Computed values

compound & space group & case & functional & remark & result \\
\hline
lutetium silver silicide (LuAgSi) & P6̄2m, No. 189 & r2SCAN lattice parameters and atomic positions & r2SCAN + Boltzmann transport with a constant relaxation time & this method missed its lab check on Hall coefficients for a constant mean free path; so anisotropic that a polycrystal's value can lie far from the mean & 295 K ordinary Hall coeff. (low field, B along a, − for electrons, + for holes) -43.5 ×10⁻¹⁰ m³/C; ordinary Hall resistivity per unit field ρ_H/B at 295 K for weak B along c (negative for electron-like conduction) 62.4 ×10⁻¹⁰ m³/C; directional mean of the ordinary Hall coefficient for ω_cτ ≪ 1 at 295 K (R_H < 0 for electrons) -8.19 ×10⁻¹⁰ m³/C \\
hafnium vanadium phosphide (HfVP) & Pnma, No. 62 & DFT-r2SCAN optimised structure, b_0 < a_0 < c_0 & r2SCAN + Boltzmann transport with a constant relaxation time & this method missed its lab check on Hall coefficients for a constant mean free path; a component's sign depends on the scattering that is assumed & 295 K ordinary Hall coeff. (low field, B along a, − for electrons, + for holes) 0.784 ×10⁻¹⁰ m³/C; ordinary Hall coefficient for B ∥ b and ω_cτ ≪ 1 at 295 K (R_H < 0 for electrons) -2.66 ×10⁻¹⁰ m³/C; ordinary Hall resistivity per unit field ρ_H/B at 295 K for weak B along c (negative for electron-like conduction) -5.99 ×10⁻¹⁰ m³/C; directional mean of the ordinary Hall coefficient for ω_cτ ≪ 1 at 295 K (R_H < 0 for electrons) -2.62 ×10⁻¹⁰ m³/C \\
K & Im3̄m, No. 229 & r2SCAN lattice parameters and atomic positions & LAK + Boltzmann transport with a constant mean free path & the same calculation in r2SCAN missed its lab check & ordinary low-field Hall coefficient R_H at 295 K (negative for electrons) -4.78 ×10⁻¹⁰ m³/C \\
Ca-Pd-Pb compound CaPdPb & P6̄2m, No. 189 & r2SCAN lattice parameters and atomic positions & LAK + Boltzmann transport with a constant mean free path & the same calculation in r2SCAN missed its lab check & 295 K ordinary Hall coeff. (low field, B along a, − for electrons, + for holes) 2.93 ×10⁻¹⁰ m³/C; ordinary Hall resistivity per unit field ρ_H/B at 295 K for weak B along c (negative for electron-like conduction) 8.63 ×10⁻¹⁰ m³/C; directional mean of the ordinary Hall coefficient for ω_cτ ≪ 1 at 295 K (R_H < 0 for electrons) 4.83 ×10⁻¹⁰ m³/C \\
Hf3Te2 & I4/mmm & r2SCAN structure & HSE06 + Boltzmann transport with a constant relaxation time & the same calculation in r2SCAN missed its lab check on Hall coefficients for a constant mean free path; without dispersion, so weakly bound layers or chains may lie too far apart; so anisotropic that a polycrystal's value can lie far from the mean & 295 K ordinary Hall coeff. (low field, B along a, − for electrons, + for holes) 8.25 ×10⁻¹⁰ m³/C; ordinary Hall resistivity per unit field ρ_H/B at 295 K for weak B along c (negative for electron-like conduction) -2.98 ×10⁻¹⁰ m³/C; directional mean of the ordinary Hall coefficient for ω_cτ ≪ 1 at 295 K (R_H < 0 for electrons) 4.51 ×10⁻¹⁰ m³/C \\
pyrite-type CuSe₂ & - & r2SCAN lattice parameters and atomic positions & HSE06 + Boltzmann transport with a constant relaxation time & the same calculation in r2SCAN missed its lab check on Hall coefficients for a constant mean free path & ordinary low-field Hall coefficient R_H at 295 K (negative for electrons) 3.40 ×10⁻¹⁰ m³/C \\
ScAu2In & Fm-3m & - & r2SCAN + Boltzmann transport with electron-phonon scattering & this method missed its lab check on Hall coefficients for a constant mean free path; the phonons aren't converged & ordinary low-field Hall coefficient R_H at 295 K (negative for electrons) 0.493 ×10⁻¹⁰ m³/C; μ_Hall (T = 295 K, e-ph scattering only) 2.1 cm²/Vs \\
rock-salt HgTe & Fm-3m & r2SCAN structure & PBEsol + Boltzmann transport with a constant relaxation time & the same calculation in r2SCAN missed its lab check on Hall coefficients for a constant mean free path; without dispersion, so weakly bound layers or chains may lie too far apart; the lattice has imaginary phonons at 295 K in one or more functionals; the mean Hall coefficient's sign depends on the scattering that is assumed & ordinary low-field Hall coefficient R_H at 295 K (negative for electrons) -1.75 ×10⁻¹⁰ m³/C \\
PdTeI & P4₂/mmc, No. 131 & r2SCAN lattice parameters and atomic positions & r2SCAN + Boltzmann transport with a constant mean free path & this method missed its lab check; without dispersion, so weakly bound layers or chains may lie too far apart; so anisotropic that a polycrystal's value can lie far from the mean & 295 K ordinary Hall coeff. (low field, B along a, − for electrons, + for holes) -4.85 ×10⁻¹⁰ m³/C; ordinary Hall resistivity per unit field ρ_H/B at 295 K for weak B along c (negative for electron-like conduction) -168 ×10⁻¹⁰ m³/C; directional mean of the ordinary Hall coefficient for ω_cτ ≪ 1 at 295 K (R_H < 0 for electrons) -59.1 ×10⁻¹⁰ m³/C \\
Sr-Ir-In compound SrIrIn₂ & Cmcm, No. 63 & r²SCAN geometry, a < c < b setting & HSE06 + Boltzmann transport with a constant mean free path & the same calculation in r2SCAN missed its lab check; the mean Hall coefficient's sign depends on the scattering that is assumed; so anisotropic that a polycrystal's value can lie far from the mean & 295 K ordinary Hall coeff. (low field, B along a, − for electrons, + for holes) -7.85 ×10⁻¹⁰ m³/C; ordinary Hall coefficient for B ∥ b and ω_cτ ≪ 1 at 295 K (R_H < 0 for electrons) 1.18 ×10⁻¹⁰ m³/C; ordinary Hall resistivity per unit field ρ_H/B at 295 K for weak B along c (negative for electron-like conduction) 1.75 ×10⁻¹⁰ m³/C; directional mean of the ordinary Hall coefficient for ω_cτ ≪ 1 at 295 K (R_H < 0 for electrons) -1.64 ×10⁻¹⁰ m³/C \\
Li-Au compound Li₃Au & Fm3̄m, No. 225 & r2SCAN lattice parameters and atomic positions & r2SCAN + Boltzmann transport with a constant mean free path & this method missed its lab check; the lattice has imaginary phonons at 295 K in one or more functionals; the mean Hall coefficient's sign depends on the scattering that is assumed; the bands' parts of the mean Hall coefficient nearly cancel, so unequal scattering could change even its sign & ordinary low-field Hall coefficient R_H at 295 K (negative for electrons) -0.141 ×10⁻¹⁰ m³/C \\
D022 Al₃V & - & r2SCAN lattice parameters and atomic positions & LAK + Boltzmann transport with a constant relaxation time & the same calculation in r2SCAN missed its lab check on Hall coefficients for a constant mean free path; the mean Hall coefficient's sign depends on the scattering that is assumed & 295 K ordinary Hall coeff. (low field, B along a, − for electrons, + for holes) -118 ×10⁻¹⁰ m³/C; ordinary Hall resistivity per unit field ρ_H/B at 295 K for weak B along c (negative for electron-like conduction) -64.3 ×10⁻¹⁰ m³/C; directional mean of the ordinary Hall coefficient for ω_cτ ≪ 1 at 295 K (R_H < 0 for electrons) -99.9 ×10⁻¹⁰ m³/C \\
Hg-In compound HgIn & R3̄m, No. 166 & - & PBEsol + Boltzmann transport with electron-phonon scattering & the same calculation in r2SCAN missed its lab check on Hall coefficients for a constant mean free path & 295 K ordinary Hall coeff. (low field, B along a, − for electrons, + for holes) -0.786 ×10⁻¹⁰ m³/C; ordinary Hall resistivity per unit field ρ_H/B at 295 K for weak B along c (negative for electron-like conduction) -0.380 ×10⁻¹⁰ m³/C; directional mean of the ordinary Hall coefficient for ω_cτ ≪ 1 at 295 K (R_H < 0 for electrons) -0.651 ×10⁻¹⁰ m³/C; phonon-limited Hall mobility at 295 K from direction-averaged transport coefficients 4.4 cm²/Vs \\
Y-Ru-Cd compound Y₄RuCd & F4̄3m, No. 216 & r2SCAN lattice parameters and atomic positions & HSE06 + Boltzmann transport with a constant relaxation time & the same calculation in r2SCAN missed its lab check on Hall coefficients for a constant mean free path & ordinary low-field Hall coefficient R_H at 295 K (negative for electrons) -3.81 ×10⁻¹⁰ m³/C \\
LaIn3 & Pm-3m & r2SCAN structure & PBEsol + Boltzmann transport with a constant relaxation time & the same calculation in r2SCAN missed its lab check on Hall coefficients for a constant mean free path; the mean Hall coefficient's sign depends on the scattering that is assumed & ordinary low-field Hall coefficient R_H at 295 K (negative for electrons) -3.05 ×10⁻¹⁰ m³/C \\
L12 Pt₃Zn & Pm3̄m, No. 221 & r2SCAN lattice parameters and atomic positions & LAK + Boltzmann transport with a constant mean free path & the same calculation in r2SCAN missed its lab check & ordinary low-field Hall coefficient R_H at 295 K (negative for electrons) 0.663 ×10⁻¹⁰ m³/C \\
Na2HgPb & Cmcm & r2SCAN structure, axes c < b < a & LAK + Boltzmann transport with a constant relaxation time & the same calculation in r2SCAN missed its lab check on Hall coefficients for a constant mean free path; a component's sign depends on the scattering that is assumed; so anisotropic that a polycrystal's value can lie far from the mean & 295 K ordinary Hall coeff. (low field, B along a, − for electrons, + for holes) -24.8 ×10⁻¹⁰ m³/C; ordinary Hall coefficient for B ∥ b and ω_cτ ≪ 1 at 295 K (R_H < 0 for electrons) 80.9 ×10⁻¹⁰ m³/C; ordinary Hall resistivity per unit field ρ_H/B at 295 K for weak B along c (negative for electron-like conduction) 68.1 ×10⁻¹⁰ m³/C; directional mean of the ordinary Hall coefficient for ω_cτ ≪ 1 at 295 K (R_H < 0 for electrons) 41.4 ×10⁻¹⁰ m³/C \\
Ba-Ni-Al compound BaNi₂Al₉ & P6/mmm, No. 191 & r2SCAN lattice parameters and atomic positions & r2SCAN + spin-orbit coupling + Boltzmann transport with a constant relaxation time & the same calculation in r2SCAN missed its lab check on Hall coefficients for a constant mean free path; a component's sign depends on the scattering that is assumed & 295 K ordinary Hall coeff. (low field, B along a, − for electrons, + for holes) 5.28 ×10⁻¹⁰ m³/C; ordinary Hall resistivity per unit field ρ_H/B at 295 K for weak B along c (negative for electron-like conduction) 4.00 ×10⁻¹⁰ m³/C; directional mean of the ordinary Hall coefficient for ω_cτ ≪ 1 at 295 K (R_H < 0 for electrons) 4.85 ×10⁻¹⁰ m³/C \\
iridium telluride (IrTe₂) & C2, No. 5 & DFT-r2SCAN optimised structure, b_0 < a_0 < c_0 & HSE06 + Boltzmann transport with a constant relaxation time & the same calculation in r2SCAN missed its lab check on Hall coefficients for a constant mean free path; without dispersion, so weakly bound layers or chains may lie too far apart; the mean Hall coefficient's sign depends on the scattering that is assumed; so anisotropic that a polycrystal's value can lie far from the mean & directional mean of the ordinary Hall coefficient for ω_cτ ≪ 1 at 295 K (R_H < 0 for electrons) -6.00 ×10⁻¹⁰ m³/C \\
D022 Al₃Ti & - & - & r2SCAN + Boltzmann transport with electron-phonon scattering & this method missed its lab check on Hall coefficients for a constant mean free path & 295 K ordinary Hall coeff. (low field, B along a, − for electrons, + for holes) 0.275 ×10⁻¹⁰ m³/C; ordinary Hall resistivity per unit field ρ_H/B at 295 K for weak B along c (negative for electron-like conduction) 2.06 ×10⁻¹⁰ m³/C; directional mean of the ordinary Hall coefficient for ω_cτ ≪ 1 at 295 K (R_H < 0 for electrons) 0.870 ×10⁻¹⁰ m³/C; phonon-limited Hall mobility at 295 K from direction-averaged transport coefficients 9.2 cm²/Vs \\
barium tantalum selenide (BaTaSe₃) & P6₃/mmc, No. 194 & r2SCAN lattice parameters and atomic positions & r2SCAN + spin-orbit coupling + Boltzmann transport with a constant mean free path & the same calculation in r2SCAN missed its lab check; without dispersion, so weakly bound layers or chains may lie too far apart; so anisotropic that a polycrystal's value can lie far from the mean & 295 K ordinary Hall coeff. (low field, B along a, − for electrons, + for holes) -8.06 ×10⁻¹⁰ m³/C; ordinary Hall resistivity per unit field ρ_H/B at 295 K for weak B along c (negative for electron-like conduction) -61.5 ×10⁻¹⁰ m³/C; directional mean of the ordinary Hall coefficient for ω_cτ ≪ 1 at 295 K (R_H < 0 for electrons) -25.9 ×10⁻¹⁰ m³/C \\
fluorite-type ZrH₂ & - & r2SCAN lattice parameters and atomic positions & PBEsol + Boltzmann transport with a constant mean free path & the same calculation in r2SCAN missed its lab check; the lattice has imaginary phonons at 295 K in one or more functionals & ordinary low-field Hall coefficient R_H at 295 K (negative for electrons) -1.28 ×10⁻¹⁰ m³/C \\
ScAg2In & Fm-3m & r2SCAN structure & HSE06 + Boltzmann transport with a constant relaxation time & the same calculation in r2SCAN missed its lab check on Hall coefficients for a constant mean free path; the mean Hall coefficient's sign depends on the scattering that is assumed & ordinary low-field Hall coefficient R_H at 295 K (negative for electrons) -0.207 ×10⁻¹⁰ m³/C \\
yttrium aluminum germanide (YAlGe) & Cmcm, No. 63 & r²SCAN geometry, a < c < b setting & r2SCAN + Boltzmann transport with a constant relaxation time & this method missed its lab check on Hall coefficients for a constant mean free path; a component's sign depends on the scattering that is assumed; so anisotropic that a polycrystal's value can lie far from the mean & 295 K ordinary Hall coeff. (low field, B along a, − for electrons, + for holes) -0.919 ×10⁻¹⁰ m³/C; ordinary Hall coefficient for B ∥ b and ω_cτ ≪ 1 at 295 K (R_H < 0 for electrons) -3.72 ×10⁻¹⁰ m³/C; ordinary Hall resistivity per unit field ρ_H/B at 295 K for weak B along c (negative for electron-like conduction) 7.45 ×10⁻¹⁰ m³/C; directional mean of the ordinary Hall coefficient for ω_cτ ≪ 1 at 295 K (R_H < 0 for electrons) 0.939 ×10⁻¹⁰ m³/C \\